Calculated properties

## a single W adatom on Cu(100) with Mn in a quarter of its top layer
transition-state theory on RPBE results
remark: not checked against measurements; the adatom is metastable, as it's lower once it enters or rearranges the surface; functionals disagree on its spin; the added element's arrangement is assumed; the prefactor is assumed, and may be tenfold off
single-path rate of place exchange between adatom and surface atom at 25 °C: 110 s⁻¹
single-path rate of place exchange between adatom and surface atom at 100 °C: 20000 s⁻¹
single-path rate of place exchange between adatom and surface atom at 250 °C: 8.1e+06 s⁻¹
single-path rate of place exchange between adatom and surface atom at 400 °C: 2.4e+08 s⁻¹